DFT results

DFT (r2SCAN) gives Ta5Nb2W5 (C2/m) an avg. Bader vol. (Ta) of 15.8 Å3, an avg. Bader vol. (Nb) of 14.9 Å3 and an avg. Bader vol. (W) of 18.9 Å3.